Computed values

Formula & Symmetry & System & Theory & Remark & Result \\
\hline
Al3Sc & Pm-3m & Bi migration by the vacancy mechanism, on Al's site, paired with a vacancy of Al & optB86b-vdW on r²SCAN geometries & not checked against measurements & solute–vacancy binding energy (positive = attractive) 0.57 eV \\
aqueous Si-N acid hydrolysis of Si(NH₂)₂(OH)-NHSiH₃ (SiN cluster model) with H₃O⁺ & - & 1 M etchant, 2 more waters treated explicitly, associative channel, distinct from the lowest-lying path found & ωB97M-V/C-PCM//B3LYP-D4 & this method missed its lab check; the vibrations don't confirm a saddle; ωB97M-V's Si-N barriers are far below those from measured etch rates & Gibbs free energy barrier at 25 °C (largest rise from the reactants or any preceding minimum) 75.9 kJ/mol \\
one V atom on free-standing graphene with a six-atom hole (one ring) whose 6 rim atoms each carry one F & - & at its deepest site & r²SCAN+rVV10 & the spin state depends on the k-mesh; a lower state that displaces an atom of the sheet isn't counted & atomic moment of vanadium by Hirshfeld analysis 2.69 μB; total magnetic moment 3.02 μB \\
one H₂ molecule interacting with a free-standing graphene sheet with a naphthalene-shaped ten-atom vacancy whose 8 edge atoms are each bonded to one H atom & - & at the TS for diffusion through the layer & r²SCAN+rVV10 & - & center-of-mass distance from the midplane of the sheet 0.02 Å; radial distance of the mass center from the surface normal through the defect center 0.01 Å; molecular tilt angle relative to the sheet normal 37 °; atoms-in-molecules (AIM) net charge of the molecule 0.00 e; shortest intermolecular H···H separation between guest and sheet 2.23 Å; r(H-H) of the molecule 0.743 Å \\
pristine Si₀.₅Ge₀.₅(100) with buckled dimers in a p(2×2) arrangement & - & S atom (bonded to H and C, and to Si of the surface) of intact adsorbed EtSH, adsorbed at an areal density of 0.82/nm² & r²SCAN ΔSCF on r²SCAN+rVV10 geometries & not checked against measurements; one random arrangement of the alloy & ΔE_B(S 2p3/2) relative to S bound to H and C in C₂H₅SH(g) -0.06 eV; initial-state part of the S 2p3/2 shift (relative to S bonded to H and C in gaseous EtSH) 2.75 eV; final-state (screening) part of the S 2p3/2 shift (relative to S bonded to H and C in gaseous EtSH) -2.81 eV \\
BP (F-43m) with S on 3.12% of the P sites (1.3×10²¹ cm⁻³) & - & periodic array of neutral dopants, at the undoped r2SCAN lattice, no spin-orbit coupling & r²SCAN & the same calculation in HSE06 missed its lab check & calculated dopant-induced band-gap change ΔE_g between host-derived band edges -0.008 eV \\
bare Ge(100), with buckled dimers (p(2×2)) & - & surface Ge atom (bonded to 3 Ge, and to Zr of the adsorbate; 0.2 Å below the adsorbate-free surface's top heavy atom; one of 2 alike) beside intact adsorbed Zr(NMe2)4, coverage 0.78 per nm² & r²SCAN+rVV10 & - & lower end of the Ge–Ge bond-length range 2.47 Å; maximum Ge–Ge bond length 2.54 Å; r(Ge_surf–Zr_ads) 3.11 Å \\
encounter complex in the gas-phase silyl-transfer reaction between RhCl₃ and SiH₂Cl₂ yielding Rh(SiHCl₂)Cl₂ and HCl & - & singlet state & ωB97X-D3(BJ) & - & Rh–Cl distance (bond broken in the reaction) 2.22 Å; Mayer bond order for the rhodium–chlorine bond that undergoes cleavage in the reaction 1.01; H–Si distance (bond broken in the reaction) 1.59 Å; Mayer bond order for the hydrogen–silicon bond that undergoes cleavage in the reaction 0.59; d(Rh–Si) for the bond formed by the reaction 2.43 Å; bond order (Mayer) of the Rh–Si bond formed on going from reactants to products 0.47 \\
amorphous Ga2O3 & - & O atom (bonded to 3 Ga at 1.83 to 1.89 Å) (the 3rd highest in coupling of 3 such), defect-free, quenched sample 6 & HSE06 on r²SCAN geometries & such values missed their lab check; a learned potential made the glass & ¹⁷O quadrupole coupling C_Q (eQV_zz/h) 6.23 MHz \\
β-Si3N4 & P63/m & C on Si's site next to Hf on Si's site, charge 0, atom: C with 3 N at 1.35 to 1.40 Å, part of the defect & PBEsol ΔSCF on r²SCAN geometries & such values missed their lab check; less sure, as charge may have moved towards the hole & C 1s core-level shift with respect to C_Si in the 0 charge state -0.83 eV \\
SiH₃N(CH₃)₂* → SiH₂N(CH₃)₂* + H*, Ni/Si-terminated NiSi(111), 1.9 Me-amd nm⁻² precoverage & - & 1.54 nm² cell, Me-amd: N,N'-dimethylacetamidinate & optB88-vdW//rev-vdW-DF2 & the same calculation in rev-vdW-DF2 missed its lab check on clean surfaces' barriers; the layer rearranges into a higher form than its reference, and a lower one may exist; an adsorbed state may be short-lived; the search may have missed a lower arrangement of the layer & E_a from the adsorbed reactant 0.39 eV \\
hydroxylated monoclinic HfO₂ (001) with a bridging OH density of 7.6 nm⁻² & - & reaction O-H* + O-Ta(NtBu)(NEt2)2* → (O)2Ta(NtBu)(NEt2)* + HNEt2 (later ligand exchange; following O-H* + Ta(NtBu)(NEt2)3 → O-Ta(NtBu)(NEt2)2* + HNEt2; the grafted Ta is bonded to two O and one OH of the surface), periodic cell with a 1.06 nm² cross section & r²SCAN+rVV10 & - & saddle-point distance R(H···N) of the bond formed in the reaction 1.53 Å; TS bond length of the scissile O-H bond 1.10 Å; TS bond length of the scissile Hf-N bond 4.96 Å; TS bond length of the scissile Ta-N bond 2.14 Å; lower bound on the imaginary barrier frequency ω‡ 560 cm^-1 \\
Al(C₂H₅)₃ on Al-terminated Al₃Ta(110) with 17.2 preadsorbed Al atoms per nm² & - & simulation cell of 1.4 nm² in the surface plane & r²SCAN+rVV10//rev-vdW-DF2 & the same calculation in rev-vdW-DF2 missed its lab check on clean surfaces; an adsorbed state may be short-lived; it may split as it lands & change in E_ads with respect to the pristine surface (positive = less strongly bound) 0.67 eV \\
hydroxylated α-cristobalite SiO₂(101) with 4.9 single silanols per nm² & - & reaction O-GaMe2* + O3 → O-GaMe(OOOMe)* (oxidant's insertion; following O-H* + GaMe3 → O-GaMe2* + CH4; the grafted Ga is bonded to one O and one OH of the surface), 1.63 nm² slab cell & rev-vdW-DF2//r²SCAN+rVV10 & not checked against measurements; a higher saddle may lie on the way; a lower path may exist; its electronic state is in doubt; one determinant describes ozone poorly; the saddle covers only a later part of the step; the saddle may be that of another motion & activation barrier relative to the start of the reaction pathway 0.00 eV; transition-state energy relative to the separated reactants -0.30 eV \\
otherwise clean AlN(10-10) & - & reaction N2H4(g) + H* → N2H3* + H2(g) (exchange with a surface group; the molecule's H atom bonds to the surface group's H atom, and the rest of the molecule stays on the surface) at a surface Al atom, 1.23 nm² cell & r²SCAN+rVV10 & - & reaction-induced change in the cell's outward surface dipole, with any gaseous byproduct removed, relative to the surface before the step 0.35 e Å \\
reaction Ru(C2H5)Cp(CO)2* → Ru(C2H5)Cp(CO)* + CO* on Ru(0001) precovered with 5.0 O per nm² & - & simulation cell of 1.59 nm² in the surface plane & RPBE//rev-vdW-DF2 & the reactant is unbound in this method, so this means little & E_a from the adsorbed reactant 0.03 eV \\
Se_S/V_S complex (vacancy on the opposite side of the layer) in free-standing monolayer 2H-WS₂ & - & - & r²SCAN+rVV10 & not checked against measurements & E_form of the neutral defect relative to elemental solid Se and α-S 3.62 eV \\
ZnO & P63mc & As on O's site at the perfect basal screw dislocation, Burgers vector 1/3⟨11-20⟩, line along ⟨11-20⟩, core structure: shuffle set, in the middle of a six-membered ring, one defect per 12.9 Å of line & r²SCAN & - & shortest interatomic distance to As at the core in charge state +3 1.83 Å; Löwdin charge on As at the dislocation core in charge state +3 0.24 e; distance of the lowest-energy site from the dislocation core centre, charge state +3 1.8 Å; excess Voronoi volume of its most stable site in the clean dislocation core, for charge state +3 -1.8 % \\
zincblende GaAs & F-43m, No. 216 & sulfur-nitrogen pair (S_As–N_As), charge +1, Cs symmetry, local vibrational mode: the 3rd highest of 3 & RPBE at r²SCAN's lattice & the cell may be too small & harmonic wavenumber for a supercell of 64 lattice sites with single-k-point sampling 425 cm^-1 \\
reaction Co(tmeda)* → Co(CH3N(CH3)CH2CHN(CH3)CH3)* + H* on Co/Si-terminated CoSi2(110) & - & tmeda: tetramethylethylenediamine & r²SCAN+rVV10//rev-vdW-DF2 & the same calculation in rev-vdW-DF2 missed its lab check & E_a from the adsorbed reactant 0.80 eV \\
AlH(CH₂CHCH₂)(a) → AlH(a) + CH₂CHCH₂(a) at the Al-terminated Ni₂Al₃(10-11) surface & - & - & harmonic transition-state theory on optB88-vdW//rev-vdW-DF2 & the same calculation in rev-vdW-DF2 missed its lab check on barriers; the saddle has no imaginary mode on a rigid slab; the barrier may be too low, as DFT didn't follow the whole path; the barrier may be far too high, as the path may not begin at the reactant's lowest pose & base-10 logarithm of the forward reaction rate constant in s⁻¹ at 200 °C 6.3; base-10 logarithm of the forward reaction rate constant in s⁻¹ at 300 °C 7.6; base-10 logarithm of the forward reaction rate constant in s⁻¹ at 400 °C 8.6; log10(k_rev/s⁻¹) at 300 °C, per site at unit coverages 4.0 \\
Cl-for-O substitution in amorphous In-Zn oxide with 1 In to every 2 Zn & - & 4-fold O site, pre-defect distances 2.02/2.04 Å to Zn and 2.09/2.16 Å to In & DD-PBE0 & a learned potential made the glass; not checked against measurements; one site in one model & Fermi level, counted upwards from the conduction band minimum, at which the ion takes two electrons and parts into a neutral O vacancy and a distant ion (charge +1) 0.08 eV \\
H_O in a-GaSnO (Ga:Sn = 1:1) & - & E_F = E_CBM, μ referenced to ½O₂ and ½H₂ & r²SCAN & a learned potential made the glass; not checked against measurements & σ(E_f) over sites, q = +1 0.38 eV \\
oxygen vacancy near the interface of (0001)-oriented Al₀.₂₅Ga₀.₇₅N with Al₂O₃ & - & depth 0.8 Å in the amorphous Al₂O₃ from interface 1 (Ga-polar (0001) Al₀.₂₅Ga₀.₇₅N/a-Al₂O₃), site with 2 Al and 1 Ga neighbours & HSE & one site in one model; a lower structure may be missing; this method missed its lab check & U_eff = E(q+1) + E(q−1) − 2E(q) at q = +1 -0.24 eV \\